Calculated properties

crystal  symmetry  system  expt.  functional  remark  result
InGa5P6  #146  -  -  LDA+SOC  -  direction-averaged hole mass mh (harmonic mean) 0.236 mₑ
Sc2N  P63mc  +2.4% biaxial strain in the (11-20) plane  -  GGA-PBEsol  -  cell volume per atom 16.3 Å³/atom
Ir2NiCuAl4  #65  -  -  HSE  without LO-TO splitting  highest Γ-point phonon frequency 416 cm-1
Ga4As3Sb  I-42m  -  -  PBEsol+D3(BJ)  -  cell volume per atom 23.6 Å³/atom
NaGeSb  R3m  -  -  HSEsol  -  calculated electronic band gap 0.28 eV
TiMo2Mn  #216  -  -  GGA-PBEsol  -  near-Fermi-level density of states (DOS, window half-width ≈ 0.2 eV) 0.712 states/eV per atom; Fermi-surface average of vF 4.107 10⁵ m/s; G_Hill 99.53 GPa; polycrystalline Young's modulus (Hill) 262.1 GPa; stiffness matrix element C11 424.2 GPa; stiffness matrix element C12 145.3 GPa
Ba2MgS2Cl2  #139  -  -  SevenNet-0 (machine-learned potential)  -  G_Hill 10.17 GPa; polycrystalline Young's modulus (Hill) 27.84 GPa; stiffness matrix element C11 62.21 GPa; stiffness matrix element C12 26.13 GPa; stiffness matrix element C13 20.63 GPa; stiffness matrix element C33 60.28 GPa
LiNbO3-type magnesium metasilicate  -  -  MgSiO3 (enstatite, Pbca): band gap = 8.8 eV (300 K, normal-incidence specular reflectance)  HSE  -  calculated electronic band gap 7.59 eV
MgAs2  #98  sheared by +5.4% between the [110] and [001] axes  -  DSH  -  calculated electronic band gap 1.50 eV
Al2InB2As5  #8  -  -  MS0  -  direction-averaged hole mass mh (harmonic mean) 0.336 mₑ; mixing enthalpy with respect to Imm2 Al3B2As5 and Imm2 In3B2As5 5.918 meV per atom
cobalt metastannate (CoSnO3)  #148  -  -  HSE  -  cell volume per atom 11.4 Å³/atom
double perovskite Ba2HoSbO6  -  under biaxial strain of -3% in the (001) plane  -  PBE0-1/3  not the ground state  calculated electronic band gap 7.49 eV
ordered In0.5Al1.5O3  #148  -  -  r²SCAN  doubtful  κL,c(300 K) 8.467 W/(m·K)
Zr2Ti3VO2  Imm2  -3.6% uniaxial strain along [010], other dimensions held  -  PBEsol+U  -  near-Fermi-level density of states (DOS, window half-width ≈ 0.2 eV) 0.594 states/eV per atom
GaAl3AsSb3  R3m  +1.5% uniaxial strain along [1-100]  -  GGA-PBEsol  without LO-TO splitting  highest Γ-point phonon frequency 348 cm-1
CdZnI3Br  #1  -  -  HSE06+D3(BJ)  -  calculated electronic band gap 3.75 eV